When an YSc2N3(010) slab [C2/m] (14.8 Å film) is calculated with RPBE, the conduction band minimum below the vacuum level is 2.09 eV. We ran DFT (r2SCAN) on a (100) slab of lautite (CuAsS) (5.6 Å film) and found that its ionization potential (IP) is 4.59 eV. We ran DFT (PBEsol) on an IrCoGe2(100) slab [P21] (14.2 Å film) and found that its work function is 4.70 eV. When a PdNiSeTe(11-20) slab [P3m1] (5.9 Å film) is calculated with DFT (LDA), the work function is 5.05 eV. We ran AM05 on MnVP2 [Pmn21] and found that its computed band gap E_g is 0.00 eV. When YSc3AlGaN6 [C2] is calculated with DFT (PBE), the m_e* is 0.41 mₑ. We ran DFT (PBE) on a (0001)-oriented film of FeCo2 (about 12 Å thick ({111} on the underlying cubic axes), with Pd for the outermost Co) and found that its work function is 4.82 eV. We ran PET-OMAD-S (machine-learned potential) on SbGe2 [P2] and found that its cell volume per atom is 21.5 Å³ per atom. We ran SevenNet-l3i5 (machine-learned potential) on V_Ge[0] (site 4 of 5) in ordered Sn0.2Si0.3Ge0.5 [Cm] (30-atom cell, from the pure elements) and found that its E_f is 1.65 eV. We ran DFT (PBEsol) on Zn_Si (site 5 of 5) in Co3Ni2Si10 [C2/m] (1 in 30) and found that its electronic density of states near the Fermi level (within about 0.4 eV) is 0.247 states/eV per atom. We ran HSE06@PBE on a (100)-oriented film of SiO2 (about 8 Å thick, with S for the outermost O) and found that its conduction band minimum below the vacuum level is 3.27 eV. We ran DFT (PBEsol) on a neutral Te vacancy in a sheet of InTe (36-atom cell) and found that its conduction band minimum below the vacuum level is 4.58 eV.